Computed values

When K2BaCdAs2 in Pmc21 is calculated with r²SCAN+rVV10, the avg. Bader charge (K) is 0.73 e, the avg. Bader charge (Ba) is 1.27 e, the avg. Bader charge (Cd) is 0.27 e and the avg. Bader charge (As) is -1.50 e. When TaI2Br3 in Pmmn is calculated with r²SCAN+rVV10, the avg. Bader charge (Ta) is 2.09 e, the avg. Bader charge (I) is -0.33 e and the avg. Bader charge (Br) is -0.48 e. We ran r2SCAN on monoclinic Sr3Ir2Sn4 in C2/m, no. 12 and found that its avg. Bader charge (Sr) is 1.36 e, its avg. Bader charge (Ir) is -1.30 e and its avg. Bader charge (Sn) is -0.37 e. When CsI7Br12 in P-1 is calculated with r²SCAN+rVV10, the avg. Bader charge (Cs) is 0.87 e, the avg. Bader charge (I) is 0.39 e and the avg. Bader charge (Br) is -0.30 e. When monoclinic CsHfHTe2 in P21/m, no. 11 is calculated with r²SCAN+rVV10, the avg. Bader charge (Cs) is 0.78 e, the avg. Bader charge (Hf) is 1.93 e, the avg. Bader charge (H) is -0.59 e and the avg. Bader charge (Te) is -1.06 e. When trigonal Y2SnI2 in P-3m1, no. 164 is calculated with r²SCAN+rVV10, the avg. Bader charge (Y) is 1.75 e, the avg. Bader charge (Sn) is -2.02 e and the avg. Bader charge (I) is -0.74 e. We ran r2SCAN on tetragonal MgTi2CoIr2Ga2 in P-4m2, no. 115 and found that its avg. Bader charge (Mg) is 1.58 e, its avg. Bader charge (Ti) is 1.37 e, its avg. Bader charge (Co) is -0.12 e, its avg. Bader charge (Ir) is -2.17 e and its avg. Bader charge (Ga) is 0.07 e. When TlCuAmSe3 in Cmcm is calculated with r²SCAN+rVV10, the avg. Bader charge (Tl) is 0.62 e, the avg. Bader charge (Cu) is 0.37 e, the avg. Bader charge (Am) is 1.60 e and the avg. Bader charge (Se) is -0.87 e. We ran r2SCAN on tetragonal Zr9TiIn2 in P4/mmm, no. 123 and found that its avg. Bader charge (Zr) is 0.31 e, its avg. Bader charge (Ti) is 0.25 e and its avg. Bader charge (In) is -1.50 e. When tetragonal TiPd2Zn3 in P4mm, no. 99 is calculated with r2SCAN, the avg. Bader charge (Ti) is 1.37 e, the avg. Bader charge (Pd) is -0.84 e and the avg. Bader charge (Zn) is 0.11 e. When monoclinic Pb2PaMoO6 in C2/m, no. 12 is calculated with r²SCAN+U, the avg. Bader charge (Pb) is 1.37 e, the avg. Bader charge (Pa) is 2.89 e, the avg. Bader charge (Mo) is 2.00 e and the avg. Bader charge (O) is -1.27 e. When cubic Ti3IrAl2N in Fd-3m, no. 227 is calculated with r2SCAN, the avg. Bader charge (Ti) is 1.35 e, the avg. Bader charge (Ir) is -4.40 e, the avg. Bader charge (Al) is 1.13 e and the avg. Bader charge (N) is -1.91 e.